Calculations on Ca2HfO4 (Pbam) with the Wannier-Mott model (on r2SCAN's masses and permittivity) yield a binding energy of the exciton by the Wannier-Mott model of 0.502 eV and a radius of the exciton by the Wannier-Mott model of 3.8 Å. Calculations on Ga2HgSe2 (R-3m) with the Wannier-Mott model (on r2SCAN's masses and permittivity) yield a binding energy of the exciton by the Wannier-Mott model of 0.0243 eV and a radius of the exciton by the Wannier-Mott model of 40.6 Å. With the Wannier-Mott model (on r2SCAN's masses and permittivity), we obtain for NbS4Tl3 (I-43m) a binding energy of the exciton by the Wannier-Mott model of 0.150 eV and a radius of the exciton by the Wannier-Mott model of 7.2 Å. With the Wannier-Mott model (on r2SCAN's masses and permittivity), we obtain for CuHg2BS4 (I-4) a binding energy of the exciton by the Wannier-Mott model of 0.011 eV and a radius of the exciton by the Wannier-Mott model of 66.0 Å. With the Wannier-Mott model (on r2SCAN's masses and permittivity), we obtain for CaO6SnTi2 (Amm2) a binding energy of the exciton by the Wannier-Mott model of 0.316 eV and a radius of the exciton by the Wannier-Mott model of 4.4 Å. Calculations on LiNbO3-type O3SnZn with the Wannier-Mott model (on r2SCAN's masses and permittivity) yield a binding energy of the exciton by the Wannier-Mott model of 0.151 eV and a radius of the exciton by the Wannier-Mott model of 11.1 Å.